Simulation summary

1. ordered PbSe0.5S0.5 (space group P4/mmm, #123): PET-OMAD-S (machine-learned potential) (remark: doubtful: the cell and its end members may not have kept one structure) energy of mixing from PbS and PbSe in the Fm-3m structure 11.04 meV/atom